DFT results

| Crystal | Space group | Case | Method | Remark | Result | measured |
|---|---|---|---|---|---|---|
| PtSiS | Pbca | - | r²SCAN+rVV10 | - | incompressibility 152 GPa | - |
| MoB2O6 (20-1) surface | C2 | - | r2SCAN meta-GGA | - | surface energy 0.4 J m⁻² | - |
| NdCu2BS4 (01-13) surface | P3121 | - | r2SCAN meta-GGA | perhaps lowered by a distortion | surface energy 0.7 J m⁻² | - |
| Cr3Al2Ge4 (311) surface | Fdd2 | - | r2SCAN meta-GGA | - | surface energy 1.0 J m⁻² | - |
| SrRh3B2 | P6/mmm | - | r2SCAN meta-GGA | - | incompressibility 197 GPa | - |
| Lu2Al3C3N | P63/mmc | temperature: 900, bands: hse06, carriers: electrons, doping: 19 | strained cells' levels (r²SCAN, without spin-orbit coupling) | - | conduction-band deformation potential 4.6 eV | - |
| Be2Si5H10 | P-1 | - | r²SCAN with independent particles and HSE06's gap, at 589 nm | - | Δn at 589 nm (for hν < direct E_g) 0.485; n at 589 nm (for ħω < direct E_g) 2.00 | - |
| VOF3 | P-421m | - | r2SCAN meta-GGA | - | volumetric mass density 3.12 g cm⁻³; energy above the lowest-energy combination of other phases 10 meV atom⁻¹; crystal binding energy relative to isolated atoms 4.89 eV per atom | VOF3 (phase not stated): density = 2.459 g/cm³ (293 K, pycnometry) |
| BaAg3AuCd | P-6m2 | - | r2SCAN meta-GGA | - | magnetization M 0.0 Bohr magnetons per atom | - |
| Fe5O8 | P4332 | - | r²SCAN+U | - | volumetric mass density 4.67 g cm⁻³; energy above the lowest-energy combination of other phases 75 meV atom⁻¹; D(E_F) 0.31 per eV per atom | - |
| FeCo2Ni | P4/mmm | - | r2SCAN meta-GGA | - | magnetization M 1.8 Bohr magnetons per atom | - |
| Pa3Tc2PdSn3 | P-62m | - | r2SCAN meta-GGA | - | incompressibility 141 GPa | - |
| Cs5GeSbAs2 | Pnma | - | HSE06 hybrid DFT | - | magnetization M 0.0 Bohr magnetons per atom | - |
| AgCd2InS4 | Cm | - | HSE06 hybrid DFT | - | minimum vertical separation between the two lowest conduction bands near the CBM (HSE06, up to 5 eV) 1.31 eV | - |
| KTlSc3Te6 | C2 | - | DFT (PBEsol) | - | atomic volume 32 Å³ per atom | - |
| NaCa2Lu2AsSe2S2 | C2/m | - | TASK | - | excess of the minimum direct energy gap over E_g (DFT, TASK functional) 0.26 eV | - |